First-principles data

When Zr2BiKO6 (Pmm2, no. 25) is calculated with GLLB-SC, the computed lowest direct bandgap is 5.976 eV.